Calculated properties

| Crystal | Case | Method | Remark | Change in ionization potential relative to the bare film (from the bulk VBM, averaged over both surfaces) [eV] |
|---|---|---|---|---|
| a free-standing (100) film of 6 cation layers cut from polar orthorhombic (Pca21) HfO2 | polar axis c, with 1 H2O taken up on each face per 25 Å² cell | one-shot HSE06 on r2SCAN+rVV10 orbitals and geometries | not checked against measurements; sensitive to the arrangement of H | -0.82 |
| freestanding Hf0.5Zr0.5O2 membrane with (-101) faces and 8 cation layers, derived from the monoclinic P21/c polymorph | Hf/Zr alternating plane by plane, after adsorption of 4 H2O per side per 35 Å² cell | one-shot HSE06 on r2SCAN+rVV10 orbitals and geometries | not checked against measurements; some molecules are loosely bound and turn easily; sensitive to the arrangement of H | 0.24 |